With WC, we obtain for rhombohedral Al4GaPSb4 (R3m) (remark: doubtful: the gap is so narrow that the bands may be inverted) an electron effective mass m* of 0.09 m₀.
Calculations on monoclinic AsBa4Mg2Sb3 (Cm) with WC yield an electron effective mass m* of 0.32 m₀.
With hybrid DFT (HSE06), we obtain for tetragonal Al2GeS (I-42d) an electron effective mass m* of 0.32 m₀.
Calculations on monoclinic CdSSeTe2Zn3 (Pm) with r2SCAN+SOC yield an electron effective mass m* of 0.13 m₀.
With SCAN+rVV10, we obtain for tetragonal AlNbO4 (I-4m2) (remark: doubtful) an electron effective mass m* of 0.57 m₀.
Calculations on tetragonal CsIN3Rb (P42_12) with r2SCAN+D3(BJ) yield an electron effective mass m* of 0.72 m₀.
Calculations on rhombohedral MgSeTe3Zn3 (R3m) with DFT (r2SCAN) yield an electron effective mass m* of 0.13 m₀.
Calculations on tetragonal AgO4PbSc (I-4) with DFT (PBEsol) (remark: doubtful: it relaxed to a cell whose proportions differ from the given one's by over 8%) yield an electron effective mass m* of 0.61 m₀.
Calculations on orthorhombic AuC4N3 (Ima2) with DFT-LDA (remark: doubtful) yield an electron effective mass m* of 2.67 m₀.
Calculations on triclinic BrCl3Hf2S4 (P1) with r2SCAN+D3(BJ) (remark: doubtful) yield an electron effective mass m* of 2.67 m₀.
With hybrid DFT (HSE06), we obtain for tetragonal AlCuHg2S4 (I-4) an electron effective mass m* of 0.16 m₀.
Calculations on tetragonal C7Si6Sn (I-4m2) with MGGAC yield an electron effective mass m* of 0.30 m₀.